Si(100)-(2×1) with two H per dimer, one on each dimer atom, reaction Si(nPr)(OMe)3 → Si(nPr)(OMe)2* + OMe* (opening one of the surface's Si-Si bonds; Si(nPr)(OMe)3 = trimethoxy(propyl)silane), simulation cell cross-section 1.18 nm² | ωB97M-V//r2SCAN+rVV10 (remark: not checked against measurements) | energy change of reaction from isolated reactants to adsorbed products: -0.10 eV
In-Ga-Zn oxide (amorphous, 1:4:1 metal atomic ratio), O atom (bonded to 2 Ga and 1 Zn; 3.57 Å from the defect) at interstitial H (charge -1; as a hydroxyl; nearest metals Ga at 2.4 Å, Ga at 2.4 Å, Ga at 2.4 Å, Ga at 2.5 Å and Ga at 2.8 Å) | LAK on r2SCAN geometries (remark: such values missed their lab check; a learned potential made the glass; it may ionize in a larger cell; metals trap two of the electrons, and in HSE06 such forms are almost never as stable as charge +1) | ¹⁷O quadrupolar coupling constant C_Q: 4.49 MHz